Computed values

W at the Hf site near the interface of a-HfO2 on ML WSe2, z = 1.8 Å into a-HfO2 (z = 0 at interface 1), bonding neighbors: 5 O / HSE06+D3(BJ) (remark: one site in one model; one charge is only metastable; includes a wider rearrangement of the stack; not converged with the cell's size; this method missed its lab check; includes rebonding) / vertical level above valence band of monolayer WSe2 (charge -1 to 0): -0.23 eV / relaxation energy after the vertical transition (charge -1 to 0): 2.06 eV / mass-weighted displacement ΔQ between the charge states (0/-1): 28.7 amu^½ Å